| formula | system | theory | remark | bond dissociation energy at 0 K [eV] |
|---|---|---|---|---|
| gas-phase dissociation PGMEA → CH3OCH2CHCH3 + OAc | parent molecule: 1-methoxy-2-propyl acetate | ωB97M-V//ωB97X-D3(BJ) | not checked against measurements | 3.88 |
| the gas-phase dissociation C2H5Cl → CH3CHCl + H | parent molecule: chloroethane | B2GP-PLYP-D3(BJ)//ωB97X-D3(BJ) | not checked against measurements | 4.03 |
| vapor-phase Y(SH)3 splitting into neutral Y(SH)2 and SH fragments | - | CCSD(T)//ωB97X-D3(BJ) | not checked against measurements | 4.10 |
| the gas-phase dissociation AlMe(NHMe) → Al(NHMe) + CH3 | - | B2GP-PLYP-D3(BJ)//ωB97X-D3(BJ) | not checked against measurements | 1.67 |
| gas-phase dissociation Ta(NtBu)(NH2)2 → Ta(NH2)2 + NtBu | - | PBE0-D3(BJ)//ωB97X-D3(BJ) | not checked against measurements | 5.99 |
| vapor-phase Mo(CO)4(PF3) splitting into neutral Mo(CO)3(PF3) and CO fragments | - | B2GP-PLYP-D3(BJ)//ωB97X-D3(BJ) | not checked against measurements | 1.73 |
| gas-phase dissociation MoCp2F → MoCpF + Cp | - | r2SCAN-D4//ωB97X-D3(BJ) | not checked against measurements | 3.27 |
| dissociation of gaseous ClO into O and Cl atoms | - | B2GP-PLYP-D3(BJ)//ωB97X-D3(BJ) | not checked against measurements | 2.52 |
| gas-phase dissociation InMe2(OiPr) → InMe2 + OiPr | - | r2SCAN-D4//ωB97X-D3(BJ) | not checked against measurements | 3.25 |
| vapor-phase ZnCl(NC4H8) splitting into neutral ZnCl and NC4H8 fragments | ligand: pyrrolidino | ωB97M-V//ωB97X-D3(BJ) | not checked against measurements | 2.79 |
| gas-phase dissociation TiCl3(NHMe) → TiCl2(NHMe) + Cl | - | r2SCAN-D4//ωB97X-D3(BJ) | not checked against measurements | 4.35 |
| gas-phase dissociation GaMe2I → GaMe2 + I | - | B2GP-PLYP-D3(BJ)//ωB97X-D3(BJ) | not checked against measurements | 3.47 |
| the gas-phase dissociation BCl2(StBu) → BCl(StBu) + Cl | - | r2SCAN-D4//ωB97X-D3(BJ) | not checked against measurements | 4.78 |
| gas-phase dissociation TeCl(NEtMe) → Te(NEtMe) + Cl | - | ωB97M-V//ωB97X-D3(BJ) | not checked against measurements | 2.74 |
| reaction AsH2(SH)(g) → AsH(SH)(g) + H(g) | - | PBE0-D3(BJ)//ωB97X-D3(BJ) | not checked against measurements | 2.77 |
| gas-phase dissociation MoMeF2 → MoF2 + CH3 | - | r2SCAN-D4//ωB97X-D3(BJ) | not checked against measurements | 2.51 |
| the gas-phase dissociation PdOF → PdO + F | - | PBE0-D3(BJ)//ωB97X-D3(BJ) | not checked against measurements | 3.76 |
| gas-phase dissociation GeMe3(NHtBu) → GeMe2(NHtBu) + CH3 | - | ωB97M-V//ωB97X-D3(BJ) | not checked against measurements | 3.31 |
| the gas-phase dissociation nBuNH2 → CH3CH2CH2CHNH2 + H | parent molecule: butylamine | B2GP-PLYP-D3(BJ)//ωB97X-D3(BJ) | not checked against measurements | 3.80 |
| gas-phase dissociation Nb(O)Me → NbO + CH3 | - | B2GP-PLYP-D3(BJ)//ωB97X-D3(BJ) | not checked against measurements | 2.56 |
| reaction SeF4(g) → SeF3(g) + F(g) | - | B2GP-PLYP-D3(BJ)//ωB97X-D3(BJ) | not checked against measurements | 3.79 |
| reaction WOBr2(g) → WOBr(g) + Br(g) | - | r2SCAN-D4//ωB97X-D3(BJ) | not checked against measurements; a ground state's spin is unsure | 4.13 |
| gas-phase dissociation Fe(CO)3(SMe2) → Fe(CO)2(SMe2) + CO | - | ωB97M-V//ωB97X-D3(BJ) | not checked against measurements; a ground state's spin is unsure | 1.38 |
| the gas-phase dissociation COS → CO + S | - | PBE0-D3(BJ)//ωB97X-D3(BJ) | not checked against measurements | 3.50 |
| gas-phase dissociation CoCp(N2) → Co(N2) + Cp | - | ωB97M-V//ωB97X-D3(BJ) | not checked against measurements; a ground state's spin is unsure; spin-contaminated | 3.68 |
| gas-phase dissociation Br2 → Br + Br | parent molecule: bromine | r2SCAN-D4//ωB97X-D3(BJ) | not checked against measurements | 1.99 |
| reaction Ta(NH2)(g) → Ta(g) + NH2(g) | - | r2SCAN-D4//ωB97X-D3(BJ) | not checked against measurements; an atom's spin-orbit lowering may be too small | 4.12 |
| reaction NCl2(g) → NCl(g) + Cl(g) | - | r2SCAN-D4//ωB97X-D3(BJ) | not checked against measurements | 1.99 |
| gas-phase dissociation Ge(NMe2)2 → Ge(NMe2) + NMe2 | - | ωB97M-V//ωB97X-D3(BJ) | not checked against measurements | 2.87 |
| gas-phase dissociation AlHEt → AlEt + H | - | B2GP-PLYP-D3(BJ)//ωB97X-D3(BJ) | not checked against measurements | 1.98 |
| gas-phase dissociation RuMeF3 → RuF3 + CH3 | - | r2SCAN-D4//ωB97X-D3(BJ) | not checked against measurements; a ground state's spin is unsure | 2.13 |
| gas-phase dissociation TiF4(py) → TiF4 + pyridine | py: pyridine | PBE0-D3(BJ)//ωB97X-D3(BJ) | not checked against measurements | 0.82 |